DFT results

With r2SCAN meta-GGA, we obtain for Sr4AgTi3O12 (space group Im-3m, #229) a K_0 of 172 GPa.